| crystal | space group | theory | N(E_F) [per eV per atom] |
|---|---|---|---|
| intermetallic Sc₅MgIn₄ | Pmmm | r²SCAN | 0.55 |
| yttrium bismuth telluride (Y₃Bi₂Te) | P3̄m1 | r2SCAN+rVV10 | 0.30 |
| Y₅AsTe₅ | C2/m | r2SCAN+rVV10 | 0.33 |
| intermetallic Sc₄Pt₂Ga | R3̄m | r²SCAN | 0.62 |
| intermetallic Mg₃HfZr₃ | P6₃/m | r²SCAN | 0.75 |
| intermetallic La₃ZnIn₂ | P4/mmm | r²SCAN | 0.70 |
| Ca2LaBiN | P4/mmm | r2SCAN+rVV10 | 0.45 |
| RhAs3 | Im-3 | r²SCAN | 0.007 |
| barium copper tantalum sulfide (Ba₂CuTaS₅) | Cmc2₁ | r²SCAN | 0.10 |
| tungsten nickel silicide (WNiSi) | Pnma | r²SCAN | 0.31 |
| scandium copper carbide (Sc₃CuC₄) | Immm | r²SCAN | 0.32 |
| W3Mo9Ge4 | Pm | r²SCAN | 0.46 |